HISS predicts that near-interface C_O plus H in an a-SiO₂/a-InGaZnO₄ stack (at a depth of 2.2 Å in amorphous InGaZnO₄ from interface 2) (remark: one site in one model; a metastable level in HSE06; the glass itself may hold the carrier; the same calculation in HSE06 missed its lab check) has a thermodynamic charge-state transition energy (0/-1) measured from the valence band top of amorphous InGaZnO₄ of 2.84 eV.
DFT-r2SCAN predicts that C on O's site with added H near the interface of amorphous Al2O3 on amorphous InGaZnO4 (3.5 Å into the amorphous InGaZnO4 from interface 2) (remark: one site in one model; one charge is only metastable; the passivant doesn't stay bonded at the defect; includes a wider rearrangement of the stack; an unsure charge correction; the same calculation in HSE06 missed its lab check) has a thermodynamic charge-state transition energy (+5/+4) measured from the valence band top of amorphous InGaZnO₄ of 3.17 eV.